1. interstitial H in amorphous In-Ga-Zn oxide (In:Ga:Zn = 3:2:1), mean over sites: DD-PBE0 (remark: a learned potential made the glass; not checked against measurements; in r2SCAN it would probably ionise first at some sites) lowest single-hop barrier (charge -1, H moves among the metals) 0.79 eV
2. O vacancy holding one H in amorphous In-Ga oxide (In:Ga = 1:2), mean over 7 sites with 1 In and 2 Ga nearby: HSE06 (remark: a learned potential made the glass; not checked against measurements) lowest single-hop barrier (charge +1, from H on metal to a hydroxyl) 1.22 eV
3. V_O in amorphous In-Ga-Zn-O (In:Ga:Zn = 1:3:6 at. ratio), mean value over the sites: DD-PBE0 (remark: a learned potential made the glass; not checked against measurements) lowest single-hop barrier (charge +2, the vacancy moves) 0.75 eV
4. an O vacancy in amorphous In-Ga-Zn oxide (In:Ga:Zn = 2:1:1), mean over 3 sites with 2 In + 1 Ga around the O site: HSE06 (remark: a learned potential made the glass; not checked against measurements) lowest single-hop barrier (charge +2, the vacancy moves) 0.69 eV
5. oxygen vacancy (V_O) in low-density amorphous InGaZnO4 (ρ = 4.75 g/cm³), averaged over 5 O sites, each coordinated by 1 In, 1 Ga and 1 Zn: HSE06 (remark: a learned potential made the glass; not checked against measurements) lowest single-hop barrier (charge +2, the vacancy moves) 0.66 eV
6. vacant O site in amorphous In–Ga oxide (In:Ga = 3:1), mean value over the sites: DD-PBE0 (remark: a learned potential made the glass; not checked against measurements; only 10 of 32 sites gave a value; in r2SCAN it would probably ionise first at most sites; a larger cell would probably lower r2SCAN's barrier at most sites) lowest single-hop barrier (charge 0, the vacancy moves) 1.96 eV
7. vacant O site in amorphous In–Zn oxide (In:Zn = 1:2), mean value over the sites: HISS (remark: a learned potential made the glass; not checked against measurements) lowest single-hop barrier (charge +2, the vacancy moves) 0.49 eV
8. H_i defect in amorphous In-Ga-Zn oxide, cation ratio In:Ga:Zn = 3:1:1, mean value over the sites: HISS (remark: a learned potential made the glass; not checked against measurements; only 6 of 32 sites gave a value; a larger cell would probably lower r2SCAN's barrier at most sites) lowest single-hop barrier (charge -1, from H on metal to a hydroxyl) 0.92 eV
9. O vacancy holding one H in amorphous Ga-Zn oxide (Ga:Zn = 1:2), mean over 4 sites with 1 Ga and 2 Zn nearby: HSE06 (remark: a learned potential made the glass; not checked against measurements) lowest single-hop barrier (charge +1, from H on metal to a hydroxyl) 1.17 eV
10. interstitial H2 in amorphous InGaZnO_x (In:Ga:Zn = 1:4:1), mean over near-void sites: DD-PBE0 (remark: a learned potential made the glass; not checked against measurements) lowest single-hop barrier (charge 0, H2 moves to another place) 1.12 eV, lowest single-hop barrier (charge 0, from H2 to one H on metal and a hydroxyl) 0.82 eV
11. interstitial H in amorphous In-Zn oxide (In:Zn = 2:1), mean over 8 sites with 2 In + 1 Zn around the hydroxyl's O: HSE06 (remark: a learned potential made the glass; not checked against measurements) lowest single-hop barrier (charge +1, the proton moves to another O) 0.66 eV
12. H2 interstitial in amorphous Ga-Zn oxide with a cation ratio of Ga:Zn = 1:5, mean over near-void sites: HSE06 (relaxed in HSE06) (remark: a learned potential made the glass; not checked against measurements) lowest single-hop barrier (charge 0, from H2 to one H on metal and a hydroxyl) 0.54 eV, lowest single-hop barrier (charge 0, H2 moves to another place) 0.81 eV
13. H_i defect in amorphous In-Ga-Zn oxide, cation ratio In:Ga:Zn = 4:2:3, mean value over the sites: DD-PBE0 (remark: a learned potential made the glass; not checked against measurements; in r2SCAN it would probably ionise first at some sites) lowest single-hop barrier (charge -1, H moves among the metals) 0.78 eV
14. amorphous indium gallium oxide (In:Ga = 1:5 in atomic ratio) with interstitial hydrogen, mean over 13 sites with 2 Ga around the hydroxyl's O: HSE06 (remark: a learned potential made the glass; not checked against measurements) lowest single-hop barrier (charge +1, the proton moves to another O) 0.75 eV
15. an O vacancy holding two H in amorphous In-Ga-Zn oxide (In:Ga:Zn = 1:2:1), mean over sites: HSE06 (remark: a learned potential made the glass; not checked against measurements) lowest single-hop barrier (charge 0, from two H on metals to one H on metal and a hydroxyl) 1.16 eV, lowest single-hop barrier (charge 0, H moves among the metals) 0.66 eV
16. an O vacancy in amorphous In-Ga-Zn oxide (In:Ga:Zn = 1:1:2), mean over 4 sites with 2 In + 2 Zn around the O site: HSE06 (remark: a learned potential made the glass; not checked against measurements) lowest single-hop barrier (charge +2, the vacancy moves) 0.86 eV
17. H_i defect in amorphous In-Ga-Zn oxide, cation ratio In:Ga:Zn = 5:1:3, mean value over the sites: HSE06 (relaxed in HSE06) (remark: a learned potential made the glass; not checked against measurements; only 4 of 24 sites gave a value; in r2SCAN it would probably ionise first at some sites; a larger cell would probably lower r2SCAN's barrier at most sites) lowest single-hop barrier (charge -1, from H on metal to a hydroxyl) 0.97 eV
18. an O vacancy holding one H in amorphous In-Ga-Zn oxide (In:Ga:Zn = 2:3:1), mean over 5 sites with 1 In + 2 Ga around the site: HSE06 (remark: a learned potential made the glass; not checked against measurements; in r2SCAN it would probably ionise first at some sites) lowest single-hop barrier (charge +1, H moves among the metals) 1.39 eV
19. interstitial H in amorphous In-Ga-Zn oxide (In:Ga:Zn = 1:3:2), mean over sites: HISS (remark: a learned potential made the glass; not checked against measurements; in r2SCAN it would probably ionise first at some sites) lowest single-hop barrier (charge -1, H moves among the metals) 0.83 eV